Simulation summary

formula; symmetry; functional; result
CsBiIn2I6; R3; r²SCAN+rVV10; "nearest neighbours (Bi–I) 3.05 Å; nearest neighbours (In–I) 3.27 Å; nearest neighbours (Cs–I) 3.82 Å"
Mg4PdGa; C2/c; r²SCAN; "nearest neighbours (Mg–Pd) 2.65 Å; nearest neighbours (Mg–Ga) 2.83 Å"